{"compound": "reaction Ru(Me-amd)2(CO)2* → Ru(CH3NC(CH3)NCH2)(Me-amd)(CO)2* + H* on Ru(10-15) precovered with 5.9 CO per nm²", "system": "1.69 nm² cell, Me-amd: N,N'-dimethylacetamidinate", "method": "harmonic transition-state theory on optB88-vdW//rev-vdW-DF2", "remark": "the same calculation in rev-vdW-DF2 missed its lab check on clean surfaces' barriers; any barrier to entering the layer is left out; may be too fast, as any rise to the separated fragments isn't counted", "log10 of the reactive sticking probability at 300 °C, assuming no blocking by the layer": 0.0}
{"compound": "HCOOH* dissociating into HCOO* and H* on Mo (110) precovered with 1.1 methylbenzene per square nanometre", "system": "1.75 nm² cell", "method": "harmonic transition-state theory on rev-vdW-DF2", "remark": "this method missed its lab check on clean surfaces' barriers; any barrier to entering the layer is left out", "log10 of the reactive sticking probability at 300 °C, assuming no blocking by the layer": 0.0}